Formula & Symmetry & Case & Functional & Calculated smallest direct gap [eV] \\
\hline
Hf$_2$ZrSnS$_8$ & Pm & 2D slab, 2L & HSE06+D3(BJ) & 2.264 \\